Within AM05, CoRuHfP2 (I-4m2, tetragonal) (remark: doubtful: it includes the strain energy of another functional's geometry) is found to have an E_form of -0.89 eV/atom.